compound & system & theory & remark & shortest bond length Pd-Pd [Å] & longest bond length Pd-Pd [Å] & bond length Pd-C (to the adsorbate) [Å] \\
\hline
bare Pd(111) & surface Pd atom (bonded to 9 Pd, and to C of the adsorbate; 0.1 Å above the adsorbate-free surface's top heavy atom; one of 5 alike) beside reacted W(CO)6 (split into C5O5W (on Pd) and CO (on Pd)), coverage 0.95 per nm² & r2SCAN+rVV10 & other products may be lower & 2.72 & 2.84 & 2.05 \\